V_O in a-InGaZnO4 by HSE06 (remark: a learned potential made the glass; not checked against measurements; the RPA puts such levels lower in energy) => σ[ε(+2/0)] over samples, each charge at its lowest-energy site 0.06 eV
dissociative (e,2e) ionization of gas-phase RuO2(OH) to OH⁺ and neutral RuO2 by r2SCAN-D4//ωB97X-D3(BJ) (remark: not checked against measurements) => thermodynamic threshold (T = 0 K) 16.77 eV
aqueous [Mn(CH2N5)(H2O)5]⁺, octahedral, sextet, ligand bound by 1 ring N; ligand, in any protonation state: 5-aminotetrazolate by B3LYP-D4/C-PCM with 12 explicit outer waters => average distance between Mn and the coordinating ring N of the ligand 2.265 Å, mean manganese–oxygen distance for inner-sphere water ligands 2.230 Å, number of H-bonds donated by the solute to the outer waters 9, H-bond count with outer waters (solute as acceptor) 7
single Ti adatom on freestanding graphene with one C vacancy, lattice expanded 2% in both in-plane directions, adsorption configuration, supercell of 71 atoms excluding the adatom by r2SCAN+rVV10 => work function of the atom-bearing side 3.76 eV